First-principles data

Task: estimate the WC result for Ag4HF3 (Pm-3m, No. 221).
Answer: CBM effective mass 0.41 m_e

Q: What does GGA-PBEsol give for Cu2KCsC4 (P4/mmm, No. 123)?
A: The CBM effective mass is 0.48 m_e.

Q: What does M06-SX give for Ca3SeTe2 (P-3m1)?
A: The CBM effective mass is 0.34 m_e.

Q: What does GGA-PBEsol give for SiGe5 (P2_1/m, No. 11) (remark: doubtful: the gap is so narrow that the bands may be inverted)?
A: The CBM effective mass is 0.10 m_e.